First-principles data

[r²SCAN] Ca10(AsO4)6Se (P-3): enthalpy of formation = -2.51 eV atom⁻¹